First-principles data

We ran DFT (r2SCAN) on a zinc dopant on an aluminum site in trigonal AlIn5N5As (#156) (1 in 4) and found that its lattice constant a is 3.562 Å, its lattice constant c is 17.95 Å, its mean distance from the doped site to its 4 nearest neighbours is 2.204 Å and its change in volume per atom is 0.325 %.
When Ga substituting for B in HfB12 (Fm-3m) (8.33% Ga) is calculated with DFT (r2SCAN), the lattice constant a is 7.643 Å, the mean distance from the doped site to its 5 nearest neighbours is 2.035 Å and the change in volume per atom is 11.30 %.
We ran DFT (r2SCAN) on N substituting for O in corundum-type V2O3 (R-3c) (1 in 24) and found that its lattice constant a is 4.967 Å, its lattice constant c is 14.01 Å, its mean distance from the doped site to its 4 nearest neighbours is 1.964 Å and its change in volume per atom is -0.363 %.
We ran DFT (r2SCAN) on Ca substituting for Mg in MgCd3Zn2O6 (R3) (1 in 4) and found that its lattice constant a is 5.904 Å, its lattice constant c is 16.88 Å, its mean distance from the doped site to its 4 nearest neighbours is 2.250 Å and its change in volume per atom is 1.540 %.
When cubic CuNi4Ta (#216) is calculated with DFT (r2SCAN), the lattice constant a is 6.553 Å.
We ran DFT (r2SCAN) on monoclinic KCsGeF6 (#5) and found that its lattice constant a is 6.195 Å, its lattice constant b is 10.73 Å, its lattice constant c is 5.666 Å, its density is 3.163 g/cm³, its mean distance to the nearest neighbour is 2.036 Å and its mean distance from Ge to its 6 nearest neighbours is 1.815 Å.
When an iodine dopant on a bromine site in rhombohedral CuSr2O2Br (#166) (1 in 4) is calculated with DFT (r2SCAN), the lattice constant a is 4.058 Å, the lattice constant c is 28.68 Å, the mean distance from the doped site to its 6 nearest neighbours is 3.347 Å and the change in volume per atom is 2.058 %.
When a germanium dopant on an aluminum site in tetragonal AlTa (#141) (1 in 18) is calculated with DFT (r2SCAN), the lattice constant a is 3.926 Å, the lattice constant c is 8.631 Å, the mean distance from the doped site to its 12 nearest neighbours is 2.875 Å and the change in volume per atom is -0.119 %.